Calculations on germanium incorporated on the aluminum sublattice (Ge_Al) in double perovskite Sr₂AlNbO₆ (1 in 4) with HSE06 yield a theoretical widest band gap in the vicinity of the Fermi level of 4.262 eV and a theoretical occupied-unoccupied gap of 0.000 eV.
With HSE06, we obtain for the (112̄0) facet of rhombohedral Al4 Cu1 Ni2 (R3̄m) (6.1 Å film) (remark: doubtful: it includes the strain energy of another functional's geometry) an E_surf of 1.56 J m-2.